## β-calcium tetraborate
DFT-HSE06 results
theoretical energy gap: 8.59 eV

## I6 Pb1 Th1 (P-31c, No. 163)
DFT-HSE06 results
theoretical Eg^dir: 3.21 eV

## rock-salt lutetium monotelluride
DFT-PBE results
density: 9.09 g/cc
formation energy with respect to competing phases: 62 meV/atom
cohesive energy per atom: 4.34 eV/atom
DOS(EF): 0.60 per eV per atom

## WS2:Nb ([Nb] = 10^19.6 cm⁻³, growth temperature 600 °C, anion share 0)
HSE06 defect energies with mass action results
remark: an upper limit
log10 of the compensating charge concentration in cm⁻³: 12

## Ga2 Zr1 (P4/nmm, No. 129), (112) facet
DFT-r2SCAN results
E_surf: 1.34 J/m²

## Pr1 Pt3 (Pm-3m, No. 221)
DFT-r2SCAN results
formation energy from the elements: -0.87 eV/atom

## Sb1 Si1 Zr1 (P4/nmm, No. 129)
r²SCAN+rVV10 results
density: 6.61 g/cc
formation energy with respect to competing phases: 10 meV/atom
cohesive energy per atom: 5.19 eV/atom
DOS(EF): 0.33 per eV per atom

## NaMgH3 (sodium magnesium hydride) (Fd-3m, No. 227)
DFT-HSE06 results
theoretical Eg^dir: 2.48 eV

## H–Si(CH2)–CH2–Si–OH dimers at −1% strain
Quantum ESPRESSO (PBE, equivalent core) results
shift in 2p binding energy of the Si atom on the left: 0.57 eV

## B2 Ir2 K1 (I4/mmm, No. 139)
r²SCAN+rVV10 results
atomic volume: 17.9 Å³/atom

## GaIn3As3P with −2% applied strain
HSE with spin-orbit coupling, exact exchange interpolated by composition results
energy of the lowest X or L valley above the Γ valley: 0.433 eV

## Au1 Ga1 O2 (P63/mmc, No. 194)
DFT-HSE06 results
theoretical energy gap: 1.07 eV

## Ca2MgO2Br2 (I4/mmm)
DFT-r2SCAN results
formation energy from the elements: -2.69 eV/atom

## half-Heusler ScPtSb
DFT-HSE06 results
theoretical energy gap: 0.94 eV

## O2 Ti1 Zr1 (P-6, No. 174)
DFT-r2SCAN results
density: 6.19 g/cc
formation energy with respect to competing phases: 61 meV/atom
cohesive energy per atom: 6.82 eV/atom
DOS(EF): 0.06 per eV per atom

## HgI2-type zinc chloride
rev-vdW-DF2 results
formation energy from the elements: -1.28 eV/atom
expt.: ZnCl2 (tetragonal): formation enthalpy -415.1 kJ/mol (298 K)